Task: estimate the r²SCAN+D3(BJ) result for tetragonal ruthenium sesquisilicide (space group #139).
Answer: energy of formation -0.41 eV per atom

Q: What does LDA give for GaCl3 (space group R-3) (at 3 GPa) (remark: without LO-TO splitting)?
A: The top optical phonon is 333 cm⁻¹.